Computed values

crystal  case  method  calculated widest gap near the Fermi level [eV]  calculated gap between filled and empty levels [eV]  measured
3C-SiC  P substitutional on C, 1 out of 16  PBE0  1.385  0.000  undoped SiC (β (cubic, 3C), F-43m): band gap 2.3 eV